DFT results

r2SCAN+U run on Cu₂Ti₃V(PO₄)₆ [P1, No. 1] (remark: the magnetic order is undecided) finished: total magnetic moment per atom = 0.03 μB/atom
Boltzmann equation in r2SCAN run on BiMn₂O₆ [P3̄1m, No. 162] finished: coherence fraction κ_C/(κ_P + κ_C) at 300 K from r2SCAN BTE calculations = 3.00 %, mean phonon Γ/ω (r2SCAN, 300 K) = 1.3 %
r2SCAN with independent particles and r2SCANh's gap run on CdGa₄As₄S [Cm, No. 8], gap: own, wavelength: 589, thickness: 500 finished: polarization anisotropy of the absorption onset = 0.13 eV, α at λ = 589 nm = 4.28 per μm, photovoltaic efficiency limit for an absorber thickness of 500 nm = 28.1 %, electronic contribution to the relative permittivity at the independent-particle level = 9.36
DFT-PBEsol run on HfTiAl [P63/mmc] finished: formation energy from the elements = -0.23 eV/atom